Simulation summary

In6 Sc5 Ti1(001) (space group No. 71), 19.9 Å thick film / SOGGA / density of states within about 0.2 eV of the Fermi level 0.859 states/eV per atom / spin polarisation near the Fermi level 9.22 % / largest spin moment on one atom 1.030 μB
As2 Ba1 Ca1 Cd1(100) (space group No. 36), 4.4 Å thick film / GGA-PBEsol / surface energy 0.79 J/m2
FeTa2O6 (space group C2/m), (010) surface, 3.8 Å film / r²SCAN / ionization potential 4.09 eV
BiTeO4 (space group P1), Sb substituting for Bi (site 3 of 3), 1 in 8 / PET-OMat-S (machine-learned potential) / substitution energy -0.05 eV